PBEsol gives tetragonal Mg₂HgSeTe₂ (space group I4̄m2) a cell volume per atom of 31.2 Å3/atom.
PET-OMat-S (machine-learned potential) gives monoclinic Pd₄GeSi₃ (space group Pm) (remark: without LO-TO splitting) a maximum zone-center phonon frequency (no LO-TO splitting) of 351 cm^-1.
PBE+rVV10L gives La2LuAlO6 (space group R3) a cell volume per atom of 14.0 Å3/atom.
PBEsol gives Pr2NiTiO6 (space group Fm-3m) (at 12 GPa) an a-axis lattice constant of 7.510 Å, a density of 7.594 g/cm^3, an average distance from each atom to its closest neighbor of 2.029 Å, a shortest Ni–neighbor distance in the first coordination shell of 1.871 Å, a maximum distance from Ni to its first-shell neighbors of 1.871 Å and a ΔV/V0 of -5.319 %.
PBEsol predicts that orthorhombic Ti₂SiGe (space group Pmma) has a calculated band gap Eg of 0.00 eV.
r2SCAN gives trigonal W₃ReFe₈ (space group P3m1) (remark: doubtful: it includes the strain energy of another functional's geometry) an E_f of 0.17 eV/atom.
PET-OMat-S (machine-learned potential) predicts that monoclinic Cs₃Cu₈Se₆ (space group C2/m) (+0.5% equibiaxial strain in (001)) has a strain energy Es of 0.263 meV atom⁻¹ and a mean in-plane stress (negative in compression) of 0.363 GPa.
LDA predicts that rhombohedral SnSeTe (space group R3m) has a cell volume per atom of 26.2 Å3/atom.